DFT results

## Ru1 Y1 Zn2 in P2_1/m
r2SCAN meta-GGA results
free-carrier plasma frequency: 3.45 eV
root mean square (RMS) electron velocity on the Fermi surface: 3.84 ×10⁵ m/s
product of resistivity and mean free path: 17.1 ×10⁻¹⁶ Ω m²
minimum plasma energy ħω_p: 2.46 eV
maximum plasma energy ħω_p: 4.07 eV
resistivity–mean free path product along the best axis: 12.2 ×10⁻¹⁶ Ω m²

## Ag2 Ga3 Y2 in Cmcm
r2SCAN meta-GGA results
free-carrier plasma frequency: 3.39 eV
root mean square (RMS) electron velocity on the Fermi surface: 3.70 ×10⁵ m/s
product of resistivity and mean free path: 17.9 ×10⁻¹⁶ Ω m²
minimum plasma energy ħω_p: 2.77 eV
maximum plasma energy ħω_p: 4.34 eV
resistivity–mean free path product along the best axis: 11.6 ×10⁻¹⁶ Ω m²

## Ti2NbGa4 in I4/mmm
r2SCAN meta-GGA results
free-carrier plasma frequency: 3.00 eV
root mean square (RMS) electron velocity on the Fermi surface: 3.33 ×10⁵ m/s
product of resistivity and mean free path: 20.1 ×10⁻¹⁶ Ω m²
minimum plasma energy ħω_p: 2.52 eV
maximum plasma energy ħω_p: 3.77 eV
resistivity–mean free path product along the best axis: 12.8 ×10⁻¹⁶ Ω m²

## Al1 Ir5 Nb4 in P4/mmm
r2SCAN meta-GGA results
free-carrier plasma frequency: 6.59 eV
root mean square (RMS) electron velocity on the Fermi surface: 6.24 ×10⁵ m/s
product of resistivity and mean free path: 7.69 ×10⁻¹⁶ Ω m²
minimum plasma energy ħω_p: 5.40 eV
maximum plasma energy ħω_p: 7.11 eV
resistivity–mean free path product along the best axis: 6.37 ×10⁻¹⁶ Ω m²

## Au3 Cu1 Pd4 in I4/mmm
r2SCAN meta-GGA results
free-carrier plasma frequency: 5.94 eV
root mean square (RMS) electron velocity on the Fermi surface: 6.53 ×10⁵ m/s
product of resistivity and mean free path: 10.3 ×10⁻¹⁶ Ω m²
minimum plasma energy ħω_p: 5.63 eV
maximum plasma energy ħω_p: 6.09 eV
resistivity–mean free path product along the best axis: 9.61 ×10⁻¹⁶ Ω m²

## Au1 I1 Te2 in Pmma
r2SCAN+rVV10 results
free-carrier plasma frequency: 0.96 eV
root mean square (RMS) electron velocity on the Fermi surface: 3.74 ×10⁵ m/s
product of resistivity and mean free path: 229 ×10⁻¹⁶ Ω m²
minimum plasma energy ħω_p: 0.58 eV
maximum plasma energy ħω_p: 1.35 eV
resistivity–mean free path product along the best axis: 138 ×10⁻¹⁶ Ω m²

## Cu1 Ge2 Ru1 Sr1 in I-4m2
r2SCAN meta-GGA results
free-carrier plasma frequency: 3.99 eV
root mean square (RMS) electron velocity on the Fermi surface: 4.28 ×10⁵ m/s
product of resistivity and mean free path: 14.2 ×10⁻¹⁶ Ω m²
minimum plasma energy ħω_p: 3.21 eV
maximum plasma energy ħω_p: 4.33 eV
resistivity–mean free path product along the best axis: 11.8 ×10⁻¹⁶ Ω m²

## Ac2 I2 S1 in R-3m
r2SCAN+rVV10 results
free-carrier plasma frequency: 1.69 eV
root mean square (RMS) electron velocity on the Fermi surface: 3.73 ×10⁵ m/s
product of resistivity and mean free path: 73.2 ×10⁻¹⁶ Ω m²
minimum plasma energy ħω_p: 0.15 eV
maximum plasma energy ħω_p: 2.07 eV
resistivity–mean free path product along the best axis: 48.9 ×10⁻¹⁶ Ω m²

## Fe3 Ni1 Pt4 in Pmma
r2SCAN meta-GGA results
free-carrier plasma frequency: 4.98 eV
root mean square (RMS) electron velocity on the Fermi surface: 5.37 ×10⁵ m/s
product of resistivity and mean free path: 15.1 ×10⁻¹⁶ Ω m²
minimum plasma energy ħω_p: 4.91 eV
maximum plasma energy ħω_p: 5.04 eV
resistivity–mean free path product along the best axis: 14.1 ×10⁻¹⁶ Ω m²

## Hf1 Ir1 Mn1 Ti1 in F-43m
r2SCAN meta-GGA results
free-carrier plasma frequency: 2.60 eV
root mean square (RMS) electron velocity on the Fermi surface: 4.73 ×10⁵ m/s
product of resistivity and mean free path: 37.9 ×10⁻¹⁶ Ω m²

## Al2 Ca1 Ge2 Li2 in R-3m
r2SCAN meta-GGA results
free-carrier plasma frequency: 2.21 eV
root mean square (RMS) electron velocity on the Fermi surface: 5.25 ×10⁵ m/s
product of resistivity and mean free path: 56.8 ×10⁻¹⁶ Ω m²
minimum plasma energy ħω_p: 1.86 eV
maximum plasma energy ħω_p: 2.37 eV
resistivity–mean free path product along the best axis: 47.0 ×10⁻¹⁶ Ω m²

## Ti3NbRh2 in P4/mmm
r2SCAN meta-GGA results
free-carrier plasma frequency: 4.04 eV
root mean square (RMS) electron velocity on the Fermi surface: 3.72 ×10⁵ m/s
product of resistivity and mean free path: 12.1 ×10⁻¹⁶ Ω m²
minimum plasma energy ħω_p: 2.41 eV
maximum plasma energy ħω_p: 4.64 eV
resistivity–mean free path product along the best axis: 9.31 ×10⁻¹⁶ Ω m²

## Y2HfAs3 in I4/mmm
r2SCAN meta-GGA results
free-carrier plasma frequency: 4.28 eV
root mean square (RMS) electron velocity on the Fermi surface: 7.92 ×10⁵ m/s
product of resistivity and mean free path: 21.9 ×10⁻¹⁶ Ω m²
minimum plasma energy ħω_p: 4.20 eV
maximum plasma energy ħω_p: 4.43 eV
resistivity–mean free path product along the best axis: 21.5 ×10⁻¹⁶ Ω m²

## Al1 Cr1 V2 in P4/mmm
r2SCAN meta-GGA results
free-carrier plasma frequency: 2.23 eV
root mean square (RMS) electron velocity on the Fermi surface: 2.49 ×10⁵ m/s
product of resistivity and mean free path: 27.8 ×10⁻¹⁶ Ω m²
minimum plasma energy ħω_p: 0.69 eV
maximum plasma energy ħω_p: 2.68 eV
resistivity–mean free path product along the best axis: 19.2 ×10⁻¹⁶ Ω m²

## Ge2 Ir1 Mg2 Ni1 in Ibam
r2SCAN meta-GGA results
free-carrier plasma frequency: 3.50 eV
root mean square (RMS) electron velocity on the Fermi surface: 3.97 ×10⁵ m/s
product of resistivity and mean free path: 18.0 ×10⁻¹⁶ Ω m²
minimum plasma energy ħω_p: 3.01 eV
maximum plasma energy ħω_p: 3.80 eV
resistivity–mean free path product along the best axis: 14.6 ×10⁻¹⁶ Ω m²

## La4 P1 Pt1 S2 in P2/m
r2SCAN+rVV10 results
free-carrier plasma frequency: 2.21 eV
root mean square (RMS) electron velocity on the Fermi surface: 2.71 ×10⁵ m/s
product of resistivity and mean free path: 29.2 ×10⁻¹⁶ Ω m²
minimum plasma energy ħω_p: 1.73 eV
maximum plasma energy ħω_p: 2.56 eV
resistivity–mean free path product along the best axis: 23.0 ×10⁻¹⁶ Ω m²

## MgPdAgGa in F-43m
r2SCAN meta-GGA results
free-carrier plasma frequency: 8.26 eV
root mean square (RMS) electron velocity on the Fermi surface: 12.0 ×10⁵ m/s
product of resistivity and mean free path: 8.68 ×10⁻¹⁶ Ω m²

## La6 Mg2 Y1 in Fmmm
r2SCAN meta-GGA results
free-carrier plasma frequency: 2.54 eV
root mean square (RMS) electron velocity on the Fermi surface: 2.59 ×10⁵ m/s
product of resistivity and mean free path: 21.5 ×10⁻¹⁶ Ω m²
minimum plasma energy ħω_p: 2.48 eV
maximum plasma energy ħω_p: 2.60 eV
resistivity–mean free path product along the best axis: 20.2 ×10⁻¹⁶ Ω m²

## B1 Nb5 Si3 in P6_3/mcm
r2SCAN meta-GGA results
free-carrier plasma frequency: 3.54 eV
root mean square (RMS) electron velocity on the Fermi surface: 3.92 ×10⁵ m/s
product of resistivity and mean free path: 16.4 ×10⁻¹⁶ Ω m²
minimum plasma energy ħω_p: 3.37 eV
maximum plasma energy ħω_p: 3.84 eV
resistivity–mean free path product along the best axis: 14.4 ×10⁻¹⁶ Ω m²

## Ni4 Ti1 Zr1 in F-43m
r2SCAN meta-GGA results
free-carrier plasma frequency: 3.02 eV
root mean square (RMS) electron velocity on the Fermi surface: 2.08 ×10⁵ m/s
product of resistivity and mean free path: 11.8 ×10⁻¹⁶ Ω m²

## In12 Pd1 Sc4 in Im-3m
r2SCAN meta-GGA results
free-carrier plasma frequency: 2.92 eV
root mean square (RMS) electron velocity on the Fermi surface: 4.80 ×10⁵ m/s
product of resistivity and mean free path: 31.3 ×10⁻¹⁶ Ω m²

## La3Ir2 in P-3m1
r2SCAN meta-GGA results
free-carrier plasma frequency: 3.84 eV
root mean square (RMS) electron velocity on the Fermi surface: 4.90 ×10⁵ m/s
product of resistivity and mean free path: 17.0 ×10⁻¹⁶ Ω m²
minimum plasma energy ħω_p: 3.64 eV
maximum plasma energy ħω_p: 3.94 eV
resistivity–mean free path product along the best axis: 16.0 ×10⁻¹⁶ Ω m²

## Ce1 O10 Pa4 in I4/mmm
r2SCAN meta-GGA results
free-carrier plasma frequency: 1.10 eV
root mean square (RMS) electron velocity on the Fermi surface: 1.09 ×10⁵ m/s
product of resistivity and mean free path: 48.5 ×10⁻¹⁶ Ω m²
minimum plasma energy ħω_p: 0.59 eV
maximum plasma energy ħω_p: 1.29 eV
resistivity–mean free path product along the best axis: 37.0 ×10⁻¹⁶ Ω m²

## Cu1 In8 Y2 in P4/mmm
r2SCAN meta-GGA results
free-carrier plasma frequency: 4.85 eV
root mean square (RMS) electron velocity on the Fermi surface: 7.53 ×10⁵ m/s
product of resistivity and mean free path: 17.1 ×10⁻¹⁶ Ω m²
minimum plasma energy ħω_p: 4.13 eV
maximum plasma energy ħω_p: 5.17 eV
resistivity–mean free path product along the best axis: 15.6 ×10⁻¹⁶ Ω m²